{"formula": "ZnRh2Ba", "sg": "R-3m", "case": "(11-20)-oriented surface, d_slab = 11.1 Å", "xc": "PBEsol", "surface energy [J/m²]": 1.2}
{"formula": "Au4Ag2LiCd2", "sg": "Cm", "xc": "PET-OMAD-S (machine-learned potential)", "transverse speed of sound in a polycrystal [km/s]": 1.513, "elastic Debye temperature [K]": 197.6}
{"formula": "CuHf3", "sg": "P4/mmm", "case": "Ti dopant on a Hf site (13-fold site), 1/24 substitution", "xc": "HSE06", "density of states within about 0.4 eV of the Fermi level [states/eV per atom]": 0.679}
{"formula": "Al3Y5C4", "sg": "P4/mbm", "case": "P dopant on a C site (next to 1 Al), 1/16 substitution", "xc": "PBEsol", "density of states within about 0.4 eV of the Fermi level [states/eV per atom]": 0.339}
{"formula": "CaBa2SeO6", "sg": "Fm-3m", "case": "Sb dopant on a Ca site, 1/4 substitution", "xc": "r2SCAN", "remark": "doubtful: the moment doesn't fit the electron count, so bands are partly filled on this k-mesh", "calculated widest gap near the Fermi level [eV]": 1.343, "calculated gap between filled and empty levels [eV]": 0.000}
{"formula": "Mo4WS5Se5", "sg": "Cm", "case": "2D form, 2 ML", "xc": "rev-vdW-DF2", "remark": "doubtful", "ionization energy [eV]": 5.6}
{"formula": "Ti5Si3N", "sg": "P6_3/mcm", "case": "neutral vacancy on the Ti sublattice (17-fold site), calculated in a cell of 36 atoms", "xc": "r2SCAN", "largest shift of a host atom [Å]": 0.098}
{"formula": "L12 InAg3", "case": "(111)-oriented surface, d_slab = 7.2 Å", "xc": "r2SCAN", "remark": "doubtful: the k-mesh, or the interpolation on it, may be too coarse", "density of states within about 0.2 eV of the Fermi level [states/eV per atom]": 0.485}
{"formula": "clinopyroxene MgGeO3", "sg": "C2/c", "case": "Mo dopant on a Ge site, 1/8 substitution", "xc": "r2SCAN", "remark": "doubtful: two programs disagree under PBEsol", "largest spin moment on one atom [μB]": 1.028}
{"formula": "GaAlSb2O8", "sg": "P2", "xc": "r2SCAN", "remark": "doubtful", "hole mass (harmonic mean over directions) [m_e]": 2.455}
{"formula": "Sc6Se2S3", "sg": "C2/m", "case": "(010)-oriented surface, d_slab = 5.5 Å", "xc": "PBEsol", "density of states within about 0.2 eV of the Fermi level [states/eV per atom]": 0.890}
{"formula": "Nb2SnBaO8", "sg": "C2/m", "case": "(100)-oriented surface, d_slab = 9.0 Å", "xc": "r2SCAN", "calculated band gap [eV]": 1.9}